DFT results

According to ωB97X-D3(BJ), gaseous BBrI2⁻ (doublet, anion of: bromodiiodoborane) has a Hirshfeld charge on the B atom of -0.19 e, a Hirshfeld charge on the Br atom of -0.26 e, a Hirshfeld charge on each I atom of -0.28 e, a Hirshfeld spin population on the B atom of 0.64, a Hirshfeld spin population on the Br atom of 0.11 and a Hirshfeld spin population on each I atom of 0.12.
At the ωB97X-D3(BJ) level, gaseous BH2(OH2)⁺ (singlet, cation of: aquadihydridoboron) shows a Hirshfeld charge on the B atom of 0.39 e, a Hirshfeld charge on each lone H on the central B of 0.01 e and a Hirshfeld charge on the aqua ligand of 0.60 e.